DFT results

Q: What does r2SCAN+rVV10 give for the reaction O-H* + Si3H8 → O-SiH(SiH3)2* + H2 on amorphous Si2N2O with 1.7 NH2, 3.4 OH and 3.4 NH per nm² (1.18 nm² cell) (remark: not checked against measurements; its edge-sharing tetrahedra may be unusually reactive; one patch of a glass that a learned potential made; the slab has a lower form)?
A: The energy change of reaction from isolated reactants to adsorbed products is -1.01 eV and the reaction energy from the separated reactants to the separated products is -1.04 eV.

Q: What does optB88-vdW//rev-vdW-DF2 give for the surface reaction SiCl* + H* → HCl* + Si* on the Mo(110) surface (remark: not checked against measurements)?
A: The reaction energy relative to isolated adsorbed species, without coadsorbate interactions is 1.62 eV.

Task: estimate the LC-ωPBE-D3(BJ)/SMD//B3LYP-D4 result for Si-N bond breaking by acid hydrolysis (H3O⁺ in water, Si3N4 cluster model Si(OH)2F-NHSiH3) (1 M etchant, 3 more waters treated explicitly, associative channel) (remark: this method missed its lab check).
Answer: G_rel of the reactant complex (RC) at 25 °C, with the infinitely separated reactants set to zero 36.8 kJ mol⁻¹, G(TS1) − G(separated reactants) for Si–O formation at 25 °C 53.4 kJ mol⁻¹, G(first intermediate, adduct) − G(separated reactants) at 25 °C 23.4 kJ mol⁻¹, ΔG‡(TS2, H transfer) measured from the separated reactants at 25 °C 18.3 kJ mol⁻¹, free energy of intermediate 2 (an adduct) with respect to the isolated reactants at 25 °C 13.1 kJ mol⁻¹ and ΔG(separated reactants → Si-N cleavage TS3) at 25 °C 36.5 kJ mol⁻¹

Q: What does r2SCAN+rVV10 give for the reaction Si-H + HF → Si-F + H2 of one molecule with one Si-H bond in SiN:H (Si-rich, amorphous, H content 13 at.%, model Si52N56H16) (at one 1.47 Å bond picked for a low transition state, with the attacked Si bonded to 1 H and 3 N, and the leaving H to 1 Si, with the molecule beside it, before it reacts) (remark: the glass is a bond-switching model)?
A: The Si(attacked)–H(leaving) distance is 1.44 Å, the d(Si–F) between the attacked atom and the F from the molecule is 3.10 Å, the separation between the incoming molecule's F and the transferred H is 1.02 Å and the distance between the leaving H and the transferred H is 1.76 Å.